Simulation summary

With PBEsol, we obtain for IrNaSSe (space group R3m) a ΔH_f of -0.45 eV atom⁻¹.
With HSE06, we obtain for NbSi (space group Cmcm) (remark: doubtful: it includes the strain energy of another functional's geometry) a ΔH_f of -0.66 eV atom⁻¹.
Calculations on Ba3Cd2S6Sr (space group Cm) with PET-OMat-S (machine-learned potential) yield a ΔH_f of -1.53 eV atom⁻¹.
Calculations on Al3LaPt4 (space group R-3m) with LDA yield a ΔH_f of -1.09 eV atom⁻¹.
With r²SCAN+D4, we obtain for AsAu2Cs4P (space group Amm2) (remark: doubtful: it includes the strain energy of another functional's geometry) a ΔH_f of -0.57 eV atom⁻¹.
With HSE06, we obtain for Al2In2AsBi3 (space group Pmm2) a ΔH_f of -0.13 eV atom⁻¹.
With PBEsol, we obtain for BeZn3SeTe2S (space group Pmm2) a ΔH_f of -0.53 eV atom⁻¹.
Calculations on Ag3Br4Cu (space group P-43m) with r2SCAN yield a ΔH_f of -0.49 eV atom⁻¹.
With LDA, we obtain for AlHf2O (space group P63/mmc) (remark: doubtful: it includes the strain energy of another functional's geometry) a ΔH_f of -1.61 eV atom⁻¹.
Calculations on AlLaN4Sc2 (space group Pmmm) with LDA (remark: doubtful: it includes the strain energy of another functional's geometry) yield a ΔH_f of -1.71 eV atom⁻¹.
With r2SCAN, we obtain for Cs2RbNa3As2 (space group R-3m) a ΔH_f of -0.43 eV atom⁻¹.
Calculations on Au2HgSSe3Sn (space group Cm) with PBEsol yield a ΔH_f of -0.11 eV atom⁻¹.
With r2SCAN, we obtain for Ru2Ta2W (space group I4mm) a ΔH_f of -0.11 eV atom⁻¹.
Calculations on HfPtS8Sn2 (space group C2/m) with MACE-MPA-0 (machine-learned potential) yield a ΔH_f of -0.65 eV atom⁻¹.
With LDA, we obtain for Ga2AlPAs2 (space group Cm) a ΔH_f of -0.39 eV atom⁻¹.
Calculations on AsCaHZn (space group R-3m) with LDA (remark: doubtful: it includes the strain energy of another functional's geometry) yield a ΔH_f of -0.75 eV atom⁻¹.
With r2SCAN, we obtain for BiSbSnSr2 (space group P21/m) a ΔH_f of -0.75 eV atom⁻¹.
With MS0, we obtain for Ca6Se3Te2 (space group C2/m) a ΔH_f of -1.76 eV atom⁻¹.
With LDA, we obtain for Au3SSe3Ta (space group R3m) (remark: doubtful: it includes the strain energy of another functional's geometry) a ΔH_f of -0.29 eV atom⁻¹.
With MACE-MPA-0 (machine-learned potential), we obtain for MoV6 (space group R-3) a ΔH_f of -0.04 eV atom⁻¹.
Calculations on Cs2InBiI6 (space group R-3) with optB88-vdW (remark: doubtful: it includes the strain energy of another functional's geometry) yield a ΔH_f of -1.26 eV atom⁻¹.
With HSE06, we obtain for ScTiMo4 (space group F-43m) a ΔH_f of 0.04 eV atom⁻¹.
Calculations on SnMoTe4 (space group P-6m2) with PET-MAD-S 1.6 (machine-learned potential) (remark: doubtful: it includes the strain energy of another functional's geometry) yield a ΔH_f of -0.05 eV atom⁻¹.
With HSE06, we obtain for Ba2O6TaTi (space group P4/mmm) (remark: doubtful: it includes the strain energy of another functional's geometry) a ΔH_f of -3.16 eV atom⁻¹.
With r2SCAN, we obtain for Al2GaP3 (space group C222) a ΔH_f of -0.67 eV atom⁻¹.
With r2SCAN, we obtain for Cu2HgSiSe2Te2 (space group C2) a ΔH_f of -0.24 eV atom⁻¹.
With rev-vdW-DF2, we obtain for Pt2AgCu (space group P4mm) a ΔH_f of -0.02 eV atom⁻¹.
Calculations on Al3InTi6Zn2 (space group I4mm) with r2SCAN yield a ΔH_f of -0.34 eV atom⁻¹.
Calculations on AlPS4 (space group I-4) with r2SCAN yield a ΔH_f of -0.71 eV atom⁻¹.
With r2SCAN, we obtain for ORb2Se2Zn2 (space group C2/m) a ΔH_f of -1.29 eV atom⁻¹.
Calculations on Ta3VW4 (space group P4/mmm) with optB88-vdW (remark: doubtful: it includes the strain energy of another functional's geometry) yield a ΔH_f of -0.07 eV atom⁻¹.
With LDA, we obtain for PtGe3Se4Te4 (space group Cm) (remark: doubtful: it includes the strain energy of another functional's geometry) a ΔH_f of -0.11 eV atom⁻¹.